DFT results

Q: What does r2SCAN+D3(BJ) give for HgCdSSe in P3m1, #156?
A: The mean electron effective mass is 0.04 m_e.

Task: estimate the DFT (PBEsol) result for Mo2SrBaO8 in I-4, #82.
Answer: hole mass (harmonic mean over directions) 2.675 m_e, shear modulus (Hill average) 28.82 GPa, Young's modulus (Hill average) 75.63 GPa, highest zone-centre vibration of the computed cell 886.1 cm⁻¹, energy of mixing from BaMoO4 and SrMoO4 in the I41/a structure 7.617 meV/atom and Poisson's ratio (Hill average) 0.312